First-principles data

Task: estimate the r2SCAN meta-GGA result for lithium solute at the Σ9 (114)[1-10] coincidence-site-lattice symmetric tilt boundary in bcc molybdenum (solute coverage of one atom per 0.84 nm²) (remark: not checked against measurements).
Answer: free-surface segregation energy from a substitutional site in bulk Mo (negative if bound) (solute at its most stable site on either fracture surface) -2.26 eV